{"compound": "Sc2Au2In", "space_group": "P4/mbm", "method": "r2SCAN", "ΔHf [eV atom⁻¹]": -0.8}
{"compound": "C10H8AgN3O2", "space_group": "P2/c, no. 13", "method": "r²SCAN+rVV10", "ΔHf [eV atom⁻¹]": 0.0}
{"compound": "intermetallic W5RuIr6", "space_group": "Immm, no. 71", "method": "r2SCAN", "ΔHf [eV atom⁻¹]": -0.3}
{"compound": "intermetallic LaY6Al2", "space_group": "C2/m, no. 12", "method": "r2SCAN", "ΔHf [eV atom⁻¹]": -0.2}
{"compound": "francium calcium bromide Fr4Ca3Br10", "space_group": "I4/mmm, no. 139", "method": "r²SCAN+rVV10", "ΔHf [eV atom⁻¹]": -2.2}
{"compound": "cesium magnesium mercury iodide Cs2MgHgI6", "space_group": "P1, no. 1", "method": "r²SCAN+rVV10", "ΔHf [eV atom⁻¹]": -1.2}
{"compound": "intermetallic MgRh2Ga", "space_group": "P4/mmm, no. 123", "method": "r2SCAN", "ΔHf [eV atom⁻¹]": -0.7}
{"compound": "In3PaBr7", "space_group": "Cm", "method": "r²SCAN+rVV10", "ΔHf [eV atom⁻¹]": -1.1}
{"compound": "intermetallic Sc4PdCu2Ga", "space_group": "R-3m, no. 166", "method": "r2SCAN", "ΔHf [eV atom⁻¹]": -0.5}
{"compound": "intermetallic SrAg10Al2", "space_group": "Fmmm, no. 69", "method": "r2SCAN", "ΔHf [eV atom⁻¹]": -0.1}
{"compound": "Na2AgBr2Cl", "space_group": "I4/mmm, no. 139", "method": "r²SCAN+rVV10", "ΔHf [eV atom⁻¹]": -1.4}
{"compound": "Pd2InTe3", "space_group": "P-3m1", "method": "r²SCAN+rVV10", "ΔHf [eV atom⁻¹]": -0.4}